CuPt-ordered InAlP2 [R3m, #160], at 1 GPa; PBEsol on HSE06 bands with spin–orbit coupling; electron mobility averaged over all directions at 300 K: 325.7 cm² V⁻¹ s⁻¹; μe in the basal plane at 300 K: 297.9 cm² V⁻¹ s⁻¹; electron mobility along the c axis at 300 K: 381.2 cm² V⁻¹ s⁻¹; p-type carrier mobility at 300 K (orientational average): 178.5 cm² V⁻¹ s⁻¹; basal-plane hole mobility at 300 K: 236.1 cm² V⁻¹ s⁻¹; vs measured: Al0.5In0.5P (alloy, F-43m): electron mobility 400 cm²/(V s) (1e+17 carriers per cm³, 300 K, n-type, Se-doped)
SrCaAgP [F-43m, #216]; PBEsol on HSE06 bands with spin–orbit coupling; electron mobility averaged over all directions at 300 K: 394.4 cm² V⁻¹ s⁻¹; p-type carrier mobility at 300 K (orientational average): 909.7 cm² V⁻¹ s⁻¹